Calculated properties

HSE06 hybrid DFT run on rutile SnO2 (P42/mnm), Cr on Sn's site, charge +2, spin 1, about C2v symmetry, nucleus: Sn with 6 O at 2.02 to 2.21 Å, 4.08 Å from the atom with the most spin, mean of 2 alike (remark: the isotropic part lacks core polarization) finished: Fermi contact term of the ¹¹⁹Sn hyperfine interaction = 58.5 MHz, anisotropic part (A∥ − a)/2 of the ¹¹⁹Sn hyperfine interaction = 2.94 MHz